First-principles data

1. Sn3GeSe8 in P2/m: PBE+D3(BJ) total energy with respect to the P-3m1-ordered phase 1.019 meV per atom
2. ordered Mg0.5Zn0.5O in R-3m, No. 166: PBEsol total energy with respect to the P-3m1-ordered phase -3.259 meV per atom